cubic K₅Pb₂₄ (I-43m)
functional: r²SCAN
3p-projected electron count per K site in the occupied bands: 6.0
band center ε_3p − E_F of occupied K states: -15.58 eV
6s-projected electron count per Pb site in the occupied bands: 1.8
band center ε_6s − E_F of occupied Pb states: -8.31 eV
6p-projected electron count per Pb site in the occupied bands: 2.3
band center ε_6p − E_F of occupied Pb states: -2.45 eV

tetragonal Ta₂Ru₅SiB₂ (P4/mbm)
functional: r²SCAN
5d-projected electron count per Ta site in the occupied bands: 3.7
band center ε_5d − E_F of occupied Ta states: -3.19 eV
4d-projected electron count per Ru site in the occupied bands: 7.3
band center ε_4d − E_F of occupied Ru states: -3.27 eV
3p-projected electron count per Si site in the occupied bands: 2.7
band center ε_3p − E_F of occupied Si states: -4.55 eV

monoclinic Ba₈AsN₂ (C2/m)
functional: r2SCAN+rVV10
5p-projected electron count per Ba site in the occupied bands: 6.0
band center ε_5p − E_F of occupied Ba states: -14.20 eV
4s-projected electron count per As site in the occupied bands: 1.9
band center ε_4s − E_F of occupied As states: -9.68 eV
4p-projected electron count per As site in the occupied bands: 4.8
band center ε_4p − E_F of occupied As states: -1.81 eV

Ag2AuSnS4 (I-42m)
functional: r²SCAN
5p-projected electron count per Sn site in the occupied bands: 1.9
3p-projected electron count per S site in the occupied bands: 4.7
band center ε_3p − E_F of occupied S states: -3.28 eV